the reaction H2* + Cl* → HCl* + H* on Rh(111) precovered with 6.0 I per nm² (A = 1.01 nm²) was studied in RPBE//rev-vdW-DF2 (remark: not checked against measurements), where its reaction energy E_rxn, non-interacting separate adsorbates equals -0.01 eV.
Within rev-vdW-DF2, the reaction Ti(CH3CH(CH2)CH3)Cl3* → Ti(CH3C(CH2)CH3)Cl3* + H* on Al-terminated γ-TiAl(110) (remark: this method puts whole depositions too far uphill) is found to have a reaction energy E_rxn, non-interacting separate adsorbates of 0.16 eV.
Within rev-vdW-DF2, Ru(PF₃)* decomposition to Ru* + PF₃* on Ru(0001) in the presence of 5.9 preadsorbed P per nm² (A = 1.02 nm²) (remark: this method puts whole depositions too far uphill; the surface itself rearranges; an adsorbed state may be short-lived) is found to have a reaction energy E_rxn, non-interacting separate adsorbates of 0.23 eV.
The reaction O-[C3H9Si]* + HfCl4 → O-HfCl3* + [C3H9Si]Cl at a full inhibitor layer of (dimethylamino)trimethylsilane (bound by SiMe3(NMe2) + H* → SiC3H9* + C2H7N; 2.7 per nm²) on model native oxide of W: a-WO₃, 4.1 OH nm⁻² (supercell area of 1.46 nm²) was studied in optB88-vdW//r2SCAN+rVV10 (remark: not checked against measurements; one patch of a glass that a learned potential made), where its reaction energy with the products still adsorbed, referenced to the separated reactants equals 0.74 eV and its reaction energy from the separated reactants to the separated products equals 0.23 eV.